Calculated properties

G0W0@ωB97X-D3(BJ)//ωB97X-D3(BJ) gives gaseous SiH2(thf) (name: dihydrido(tetrahydrofuran)silicon) a binding energy of occupied level 7 (counted from the highest, with levels of like energy grouped) of 15.1 eV, a binding energy of occupied level 8 (counted from the highest, with levels of like energy grouped) of 15.8 eV, a binding energy of occupied level 9 (counted from the highest, with levels of like energy grouped) of 16.2 eV, a binding energy of occupied level 10 (counted from the highest, with levels of like energy grouped) of 18.1 eV and a binding energy of occupied level 11 (counted from the highest, with levels of like energy grouped) of 18.6 eV. harmonic transition-state theory on rev-vdW-DF2 gives the reaction SiHF3* → SiF3* + H* on Rh(100) (remark: this method missed its lab check on barriers; it probably has a faster way to split; no saddle was found on the path) a log10 of the forward rate constant in s⁻¹ (200 °C) of 12.4, a log10 of the forward rate constant in s⁻¹ (300 °C) of 12.6, a log10 of the forward rate constant in s⁻¹ (400 °C) of 12.7, a log10 of the backward rate constant in s⁻¹ (300 °C, per site at unit coverages) of 0.6 and a log10 of the reaction probability per collision from the gas (300 °C) of -1.0. ωB97M-V//r2SCAN+rVV10 predicts that O2 adsorbed on Ge(110), with one H on each top Ge atom (coverage 0.74 per nm², reacted: split into OH (with H from the surface, on Ge) and O (on Ge), 1 O-O bond opened) (remark: not checked against measurements; other products may be lower) has a reactive adsorption energy from the gas (negative if exothermic) of -3.21 eV. r2SCAN ΔSCF on r2SCAN+rVV10 geometries predicts that a surface Ru atom (bonded to 9 Ru, and to C of the adsorbate; 1.2 Å below the adsorbate-free surface's top heavy atom) beside reacted Hf(MeCp)2Me(OMe) (split into C13H17HfO (on O) and CH3 (on Ru)) on Ru(0001) slab with an ordered (2×2) overlayer of O adatoms in threefold hcp positions (¼ monolayer) (at a coverage of 0.57/nm²) (remark: its lab check passed, but had no case like this; other products may be lower) has a core-level Ru 3d5/2 binding energy (from the Fermi level, calibrated to one measured line) of 279.64 eV, a core-level Ru 3d5/2 binding-energy shift (relative to the substrate's own line) of -0.35 eV, an initial-state part of the Ru 3d5/2 shift (relative to the substrate's own line) of -0.32 eV and a final-state (screening) part of the Ru 3d5/2 shift (relative to the substrate's own line) of -0.03 eV. ωB97X-D3(BJ) predicts that the transition state of the gas-phase abstraction Ti(N(CH3)2)2Cl2 + SiCl3 → Ti(N(CH3)2)2Cl + SiCl4 (doublet reaction channel) has a Ti-Cl distance (breaking bond) of 2.46 Å, a Ti-Cl Mayer bond order (breaking bond) of 0.49, a Si-Cl distance (forming bond) of 2.14 Å and a Si-Cl Mayer bond order (forming bond) of 0.90. HSE06 predicts that a Mg atom occupying an In lattice site (MgIn) in c-In2O3 (In sublattice position coordinated by 6 O atoms, mean separation 2.19 Å, total spin magnetization 1 μB (charge state 0), 0 μB (charge state -1), metastable state of the -1 defect) (remark: the same atoms are lower as another defect) has a mass-weighted displacement ΔQ between the charge states (0/-1) of 2.65 amu^½ Å and a largest displacement of an atom between the charge states (0/-1) of 0.27 Å. HISS gives an undercoordinated C atom with three Si neighbours near the interface of 4H-SiC/SiO2 on the polar faces of the 4H-SiC (0.8 Å into the 4H-SiC from interface 2, the C face, (000-1), of 4H-SiC against SiO2, total charge +1, reaction: among the atoms of C-H + H on an anion, a step that breaks O-H and forms C-H) (remark: one path at one site in one model; a more direct path may be much lower; the same calculation in HSE06 missed its lab check) a reverse barrier of 0.57 eV. LAK on r2SCAN geometries gives a Ga atom (bonded to 4 O at 1.83 to 1.87 Å) (the 3rd highest in coupling of 3 such) in amorphous gallium zinc oxide with an atomic Ga:Zn ratio of 5:1 (no defects, quench #4) (remark: such values missed their lab check; a learned potential made the glass) a quadrupole coupling C_Q of ⁷¹Ga of -17.0 MHz. HSE06-D3(BJ)//r2SCAN+rVV10 with a CCSD(T) cluster correction predicts that the reaction O-SiHCl2* + H2O2 → O-SiCl2(OH)* + H2O (oxidant's insertion; following O-H* + SiHCl3 → O-SiHCl2* + HCl; the grafted Si is bonded to one O of the surface) on (101) surface of α-cristobalite SiO2 with 4.9 Q³ silanols per nm² (cell area 1.63 nm²) (remark: not checked against measurements) has an adsorption energy before reaction (negative if bound) of -0.68 eV, a reaction energy (from the separated reactants to the separated products) of -5.03 eV, a reaction energy (from the separated reactants to the adsorbed products, before desorption) of -5.15 eV and a desorption energy of the gaseous product of 0.12 eV. PBEsol on HSE06 geometries gives a vacancy on the P sublattice neighboring a N atom occupying a P lattice site (VP–NP) in 3C-GaP (charge 0, spin 1/2, about C1 symmetry, nucleus: Ga with 1 N at 2.03 Å and 3 P at 2.38 to 2.40 Å, 3.39 Å from the atom with the most spin) (remark: this charge is never the stable one; the isotropic part lacks core polarization) an isotropic ⁶⁹Ga hyperfine coupling a of 107 MHz and an axial ⁶⁹Ga hyperfine coupling b (A∥ = a + 2b) of 4.69 MHz. harmonic transition-state theory on r2SCAN+rVV10//rev-vdW-DF2 predicts that the reaction CH2CH* → CH2C* + H* on Al/Cu-terminated θ-CuAl2(101) (remark: the same calculation in rev-vdW-DF2 missed its lab check on barriers; the surface itself rearranges) has a log10 of the forward rate constant in s⁻¹ (200 °C) of -3.6, a log10 of the forward rate constant in s⁻¹ (300 °C) of -0.7, a log10 of the forward rate constant in s⁻¹ (400 °C) of 1.4 and a log10 of the backward rate constant in s⁻¹ (300 °C, per site at unit coverages) of 3.5. RPBE//rev-vdW-DF2 gives HCOOH adsorbed on ethylbenzene-precovered Mo(321) (1.2 PhEt/nm²) (1.67 nm² cell, PhEt: ethylbenzene) (remark: the same calculation in rev-vdW-DF2 missed its lab check on clean surfaces; the clean surface's cell may differ in width) a change in adsorption energy from the clean surface (positive if weaker) of 0.12 eV. RPBE gives boron on Si sites in the B20 CoSi(001) / N-terminated TiN(111) coincidence interface (Γ = 1/1.15 atoms/nm², 6:15 interface supercell, twisted by 0°, TiN lattice strained 1.5% and -2.4%) (remark: not checked against measurements; an idealized interface, with no sites tried inside the TiN; the host has moments that may be an artifact; the interface was relaxed in a higher electronic state; the solute relaxes over 1 Å off that site) a segregation energy from a substitutional site in bulk CoSi (negative if bound) (most stable site) of -0.81 eV. DD-RSH-CAM predicts that an Au atom occupying a B lattice site (AuB) in zinc-blende BP (F-43m, cubic) has a distance from the Au atom to its nearest neighbour, P (charge -1) of 2.23 Å and a displacement of the Au atom from the lattice site (charge -1) of 0.13 Å. HSE06 ΔSCF on r2SCAN+rVV10 geometries predicts that a surface Zr atom (bonded to 6 O, and to N of the adsorbate; 1.5 Å below the adsorbate-free surface's top heavy atom) beside intact adsorbed NEt3 on hydroxylated monoclinic ZrO2(-111), with 4.5 bridging OH per nm² (coverage 0.75 per nm²) (remark: its lab check passed, but had no case like this; its calibration, in a metal, may not carry over; less sure for a transition metal in a compound) has a core-level Zr 3d5/2 binding energy (from the vacuum level of the adsorbate-free surface, calibrated to one measured line) of 185.97 eV. rev-vdW-DF2//r2SCAN+rVV10 predicts that the etch step *Ni + *F → NiF(g) (the Ni is an adatom, and takes F from the terrace) on Ni(111) with 1.2 F per nm² on its terrace (0.83 nm² cell) (remark: not checked against measurements; a higher saddle may lie on the way) has an activation barrier of 0.26 eV and a reverse barrier (from the adsorbed products) of 0.43 eV.